Relaxed structures from a DFT study of the reaction NH2* → NH* + H* on Rh(211) precovered with 9.4 NH per nm²

They can include metastable forms and reference structures, such as a clean host or a free molecule. Learned potentials proposed many of the starting structures, and made any amorphous part.

A slab (H10N10Rh72), relaxed in rev-vdW-DF2 with the first 36 atoms held:
92
Lattice="10.4379 0 0 -2.0876 10.227 0 0 0 25" pbc="T T F"
Rh 9.394 0.852 6
Rh 7.307 2.557 6
Rh 5.219 4.261 6
Rh 3.131 5.966 6
Rh 1.044 7.67 6
Rh -1.044 9.375 6
Rh 3.479 0 6.778
Rh 1.392 1.704 6.778
Rh -0.696 3.409 6.778
Rh 7.654 5.114 6.778
Rh 5.567 6.818 6.778
Rh 3.479 8.523 6.778
Rh 5.915 0.852 7.556
Rh 3.827 2.557 7.556
Rh 1.74 4.261 7.556
Rh -0.348 5.966 7.556
Rh 8.002 7.67 7.556
Rh 5.915 9.375 7.556
Rh 0 0 8.334
Rh 8.35 1.704 8.334
Rh 6.263 3.409 8.334
Rh 4.175 5.114 8.334
Rh 2.088 6.818 8.334
Rh 0 8.523 8.334
Rh 2.436 0.852 9.112
Rh 0.348 2.557 9.112
Rh 8.698 4.261 9.112
Rh 6.611 5.966 9.112
Rh 4.523 7.67 9.112
Rh 2.436 9.375 9.112
Rh 6.959 0 9.89
Rh 4.871 1.704 9.89
Rh 2.783 3.409 9.89
Rh 0.696 5.114 9.89
Rh -1.392 6.818 9.89
Rh 6.959 8.523 9.89
Rh 7.303 2.55 10.633
Rh 1.044 7.661 10.629
Rh 9.402 0.856 10.662
Rh 5.222 4.264 10.675
Rh 3.13 5.971 10.658
Rh -1.042 9.375 10.673
Rh 1.39 1.707 11.412
Rh 9.734 3.401 11.447
Rh 7.653 5.099 11.439
Rh 5.559 6.811 11.42
Rh 1.391 10.213 11.404
Rh 3.492 8.509 11.457
Rh 5.902 0.835 12.16
Rh 3.815 2.562 12.188
Rh 1.741 4.255 12.196
Rh -0.36 5.955 12.154
Rh 7.983 7.675 12.208
Rh 5.93 9.374 12.18
Rh 8.327 1.712 12.989
Rh 6.291 3.354 13.032
Rh 4.127 5.082 13.037
Rh 2.066 6.849 13.019
Rh 0.016 8.46 13.011
Rh 8.334 10.193 13.025
Rh 2.452 9.409 13.739
Rh 2.443 0.807 13.849
Rh 6.573 5.929 13.837
Rh 0.38 2.498 13.855
Rh 8.727 4.281 13.88
Rh 4.49 7.684 13.887
Rh 6.992 0.058 14.535
N 6.901 2.116 14.605
Rh 2.817 3.441 14.553
Rh 0.741 5.155 14.581
N 0.699 7.2 14.59
Rh 6.979 8.534 14.608
N 0.672 0.73 14.694
Rh 4.904 1.717 14.707
N 4.795 5.891 14.686
Rh -1.358 6.885 14.708
N 3.722 0.208 15.24
N -0.366 3.661 15.239
N 7.842 5.438 15.252
H 7.334 2.584 15.413
H 1.122 7.68 15.398
N 5.221 8.634 15.516
H 0.463 0.281 15.604
H 4.572 5.521 15.623
N 4.058 3.052 15.951
N 8.373 8.286 15.963
H -0.56 3.426 16.221
H 7.594 5.169 16.215
H 1.372 10.164 16.197
H 4.951 8.363 16.47
H 3.598 2.608 16.769
H 7.998 7.848 16.826
